Computed values

rev-vdW-DF2 gives CH2C(O)CHC(CH2)O* → CH2C(O)CHCO* + CH2* on Ni(111) a breaking C–C bond length in the transition state of 2.04 Å, a magnitude of the imaginary vibrational wavenumber at the saddle point, slab kept rigid of 384 cm⁻¹, a net adsorbate charge at the transition state from Bader analysis of -1.26 e and a ZPE difference between transition state and initial state of -0.12 eV.
r2SCAN with half a core hole predicts that an O atom (of a hydroxyl; neighbours Zn at 1.99 Å (which has 4 O), Zn at 2.04 Å (5 O), Zn at 2.14 Å (5 O); H at 0.984 Å; 0.98 Å from the defect) at interstitial H (charge +1; as a hydroxyl; nearest metals Zn at 2.3 Å, Zn at 2.4 Å, Zn at 2.4 Å, Zn at 2.6 Å and Zn at 2.7 Å) in amorphous 1:1:4 indium-gallium-zinc oxide (broadened by 1 eV, energy scale aligned to the experimental peak of ZnO) (remark: not checked against measurements; a learned potential made the glass; includes a lasting rearrangement of the glass) has a maximum cross-section σ_max of the 1st of 2 O K-edge absorption peaks of 1.54 Mb and a X-ray absorption cross-section σ at the 2nd of 2 O K-edge peaks of 0.48 Mb.
r2SCAN+rVV10 gives wurtzite-type GaN with calcium substituted on 16.7% and tantalum on 8.33% of the cation sites (fully relaxed, single Ga36Ca8Ta4N48 SQS) (remark: not checked against measurements) a static k value perpendicular to the c-axis at fixed strain of 10.98 and a static dielectric tensor component ε33 at fixed strain of 12.41.
DFT (r2SCAN) gives the F-for-O substitution in amorphous In-Ga oxide with 1 In to every 5 Ga (charge -1, as a fluoride ion, with two electrons trapped near it, with F bonded to Ga at 1.89 Å, Ga at 2.05 Å) (remark: a learned potential made the glass; in a larger cell the conduction band may take its electrons) a highest defect-mode frequency in the harmonic, fixed-host approximation of 410 cm⁻¹ and a net Bader charge of that fluorine atom of -0.78 e.
r2SCAN+rVV10 on rescaled rev-vdW-DF2 geometries gives Nb(110) with one Nb atom 4.6 Å below the surface replaced by Sn (remark: the same calculation in rev-vdW-DF2 missed its lab check on pure metals) a substitution energy E_sub (Sn from solid α-Sn, Nb to solid Nb) of -0.95 eV.
a collision-limit estimate on CCSD(T)//PBE0-D3(BJ) predicts that the gas-phase reaction GeH3(OtBu) → GeH2(OtBu) + H (remark: not checked against measurements) has a log10 of the upper-bound first-order rate constant (s⁻¹) in the high-pressure limit at 200 °C of -21.8, a log10 of the upper-bound first-order rate constant (s⁻¹) in the high-pressure limit at 300 °C of -15.0 and a log10 of the upper-bound first-order rate constant (s⁻¹) in the high-pressure limit at 400 °C of -10.3.
HSE06 on r2SCAN+rVV10 geometries gives layered hexagonal (held flat) GaN with Gd on 16.7% of the cation sites (clamped to the wurtzite phase's (0001) plane at -1% biaxial strain, one quasi-random Ga40Gd8N48 cell) (remark: not checked against measurements; 4f levels left out) a valence band maximum relative to that of the wurtzite film, aligned at the anions of 0.20 eV and a lowest unoccupied level with respect to that of the wurtzite film, using the anions for alignment of -0.12 eV.
optB88-vdW//r2SCAN+rVV10 gives the reaction WCl5 → WCl4* + Cl* at a full inhibitor layer of acetylacetone (enol) (bound by Hacac → C5H7O2* + ½ H2; 2.7 per nm²) on pristine W(110) (cell footprint 1.48 nm²) (remark: not checked against measurements) a ΔEr for forming the adsorbed products from the non-interacting reactants of -0.14 eV.
r2SCAN with spin–orbit coupling predicts that LaRhAs (space group I41md) (r2SCAN structure) has a ρ₀λ product along a (constant mean free path approximation) of 19.0 ×10⁻¹⁶ Ω m², a ρ₀λ product along c (constant mean free path approximation) of 31.4 ×10⁻¹⁶ Ω m² and a resistivity scaling figure of merit ρλ (constant-λ approximation, from orientation-averaged σ) of 21.9 ×10⁻¹⁶ Ω m².
r2SCAN on r2SCAN+rVV10 geometries gives a surface Ru atom (bonded to 9 Ru, and to S of the adsorbate; level with the adsorbate-free surface's top heavy atom) beside reacted thiophene (rearranged) on bare Ru(0001) surface (adsorbed at an areal density of 0.99/nm²) (remark: other products may be lower) a Ru Bader charge (ground state) of 0.05 e and a Bader charge on Ru in the core-hole state, including the charge of the hole of -0.25 e.
HSE06 on r2SCAN geometries gives an O atom (bonded to 2 Ga and 1 Zn at 1.83 to 1.98 Å) in amorphous 1:3:2 indium-gallium-zinc oxide (defect-free, melt-quenched sample 1) (remark: such values missed their lab check; a learned potential made the glass) a ¹⁷O NMR quadrupolar coupling parameter C_Q of 5.70 MHz.
PBEsol on r2SCAN geometries gives O on N's site (in the electrode's outer plane; nearest its centre are O at 0.0 Å, Ti at 2.1 Å and Ti at 2.2 Å) in a stack of amorphous HfO2 layer between (001)-oriented TiN electrodes with an additional 5.2 oxygen atoms per square nanometre (remark: atoms' shifts narrowly missed their lab check; one small model of the interface; the stack has a lower, rebuilt form) an initial-state Ti 2p binding energy shift due to the defect, for a single atom 2.1 Å from the defect centre of 0.07 eV, a defect-induced initial-state Ti 2p binding-energy shift averaged over 3 atoms 2.2 Å from the defect center of 0.08 eV, an initial-state Ti 2p binding energy shift due to the defect, for a single atom 2.3 Å from the defect centre of 0.08 eV, an initial-state O 1s binding energy shift due to the defect, for a single atom 2.6 Å from the defect centre of 0.08 eV, an initial-state O 1s binding energy shift due to the defect, for a single atom 2.8 Å from the defect centre of 0.04 eV and an initial-state N 1s binding energy shift due to the defect, for a single atom 2.8 Å from the defect centre of 0.04 eV.
ωB97M-V//PBE0-D3(BJ) predicts that the gas-phase reaction Ti(OMe)4 + HF → TiF(OMe)3 + MeOH (remark: not checked against measurements) has a ΔH_298K for the reaction of -49.2 kJ mol⁻¹, a G(products) − G(reactants) at 298 K and 1 bar of -54 kJ mol⁻¹, a G(products) − G(reactants) at 500 K and 1 bar of -59 kJ mol⁻¹ and a G(products) − G(reactants) at 700 K and 1 bar of -63 kJ mol⁻¹.
TASK predicts that an H interstitial near the Al2O3/GaN(0001) interface (Al2O3 on N-face GaN(000-1), interface 2, 0.8 Å deep in the GaN, 1 N neighbours for q = +1, 3 Al for q = -1) (remark: one site in one model; the H stays a proton, with its electrons on the stack's own atoms; its depth differs with its charge; the same calculation in HSE06 missed its lab check) has a disproportionation energy U_eff for 2 D^q → D^(q+1) + D^(q−1), q = 0 of -3.66 eV.
r2SCAN ΔSCF predicts that a Zn atom (neighbours O at 1.91, 1.99, 1.99 and 2.03 Å; nearest metal Zn at 2.78 Å; 2.46 Å from the defect) at interstitial H (charge +1; as a hydroxyl; nearest metals Zn at 2.5 Å, Zn at 2.5 Å, Zn at 2.5 Å, Zn at 2.9 Å and Ga at 2.9 Å) in amorphous gallium-zinc oxide (1:2 Ga:Zn) (remark: not checked against measurements; a learned potential made the glass; without the cell's charged background, about 0.2 eV higher per unit of positive charge) has a Zn 2p core-level binding energy shift relative to the Zn average in the defect-free film of 0.79 eV.
r2SCAN molecular dynamics predicts that one impact of a neutral 25 eV Ar atom on chlorinated monoclinic HfO2(-111), with 2.3 terminal Cl and 6.9 bridging Cl per nm² (incident along the normal, aimed at a point 0.1 Å from the highest atom, which is Cl, on a line that passes 0.07 Å from Cl 2.1 Å above the top and 0.70 Å from Hf 0.2 Å below the top, slab at 0 K, depths below the host's highest atom, negative above it) (remark: one trajectory, not a mean) has a projectile depth at 1.2 fs of -5.82 Å, a projectile depth at 7.1 fs of -5.17 Å, a projectile depth at 13.1 fs of -4.52 Å, a projectile depth at 19.4 fs of -3.88 Å, a projectile depth at 24.4 fs of -3.52 Å and a projectile depth at 39.8 fs of -3.26 Å.
DFT (r2SCAN) predicts that calcium hopping between interstitial positions in indium gallium zinc oxide (InGaZnO4) (space group P2/m) (with its cations ordered, path: the lowest for long-range travel along one line, charge +2) (remark: a rival form or path lies close; not checked against measurements) has an activation volume for migration (positive when the barrier increases with pressure) of 0.0 Å³, a strain derivative of the migration barrier for biaxial strain in the (001) plane (tensile positive) of -29 meV/% and a strain coefficient of the migration energy under uniaxial tension along [100] of -6 meV/%.
ωB97M-V//ωB97X-D3(BJ) gives the gas-phase dissociative electron attachment e⁻ + AlMe3(NCMe) → AlMe2(NCMe)⁻ + CH3 (NCMe: acetonitrile) (remark: not checked against measurements) a reaction threshold energy from thermochemistry at 0 K of 2.72 eV.
DFT-PBEsol predicts that Sc-substituted polar orthorhombic ZrO2 with Sc on 12.5% of cation sites and 3.12% of the O sites vacant to compensate it (zero stress, single Zr28Sc4O62 SQS, homogeneous polarization switching via the tetragonal phase) (remark: not checked against measurements; the polar phase is strongly distorted) has a transition-state energy for polarization switching, relative to the initial polar state of 10.0 meV per formula unit, an energy of the switched state relative to the initial state, with the dopant sites unchanged of 5.8 meV per formula unit and a Ps along c (ΔP/2) of 41.0 μC cm⁻².
r2SCAN+rVV10 gives polar orthorhombic (Pca21) HfO2 with Ba on 3.12% of the cation sites and compensating vacancies on 1.56% of the O sites (stress-free, one quasi-random Hf31BaO63 cell, uniform polarization reversal with oxygen crossing the cation planes, through Pbcm) (remark: this method missed its lab check; real films switch at far lower fields) an intrinsic coercive field from the maximum slope of the switching path, forward of 19.2 MV/cm and an intrinsic coercive field from the maximum slope of the switching path, backward of 18.1 MV/cm.
ωB97M-V//ωB97X-D3(BJ) gives the gas-phase dissociation CF3CH2I⁺ → CF3CHI⁺ + H (parent molecule: 1,1,1-trifluoro-2-iodoethane) (remark: not checked against measurements) a 0 K dissociation energy of 3.40 eV.
PBEsol + Boltzmann transport with a constant mean free path predicts that Mo6AgS8 Chevrel phase (structure optimized with r2SCAN) (remark: not checked against measurements) has a [ρ(B) − ρ(0)]/ρ(0) (orbital, B ⊥ J, mean of three axes, Bλ = 100 T nm) of 2.4 %, a [ρ(B) − ρ(0)]/ρ(0) (orbital, B ⊥ J, mean of three axes, Bλ = 1000 T nm) of 48 %, a relative resistivity change from orbital motion in a longitudinal magnetic field, averaged over three axes at Bℓ = 100 T nm of 1.5 % and a relative resistivity change from orbital motion in a longitudinal magnetic field, averaged over three axes at Bℓ = 1000 T nm of 26 %.
PBEsol on r2SCAN geometries gives slip by [010] on (001) in Cu3Ge (space group Pmmn) (between atomic planes 1.48 Å apart, axes b < c < a) (remark: not checked against measurements) an unstable stacking fault energy γ_usf with relaxation only normal to the slip plane of 1342 mJ/m².
a mean-field microkinetic model on r2SCAN+rVV10//rev-vdW-DF2 (worse than guessing on published processes) predicts that thermal ALD of RuAl on Al-terminated RuAl(100) from Ru(tmm)(CO)3, then Al(CH3)3, then H2 (doses: 10 Pa for 2 s then 100 Pa for 10 s then 100 Pa for 10 s, with 5 s purges, tmm: trimethylenemethane) (remark: this model missed its lab check; growth from the precursor alone may be false; the model has no sink for the precursor's carbon, so any that stays limits growth; no growth of RuAl, with solid C favoured; that may be false, as this functional puts deposition too far uphill; the co-reactant alone keeps depositing its own metal; not yet steady) has a net GPC (Al, 300 °C) of 0.56 atoms/nm² and a net GPC (Ru, 300 °C) of 0.030 atoms/nm².